Crystal, Space group, Theory, Remark, Energy relative to the composition-weighted average of YGa3Al2N6 and ScGa3Al2N6 in their C222 forms [meV atom⁻¹]
YScGa6Al4N12, C2, rSCAN, doubtful: it includes the strain energy of another functional's geometry, 2.409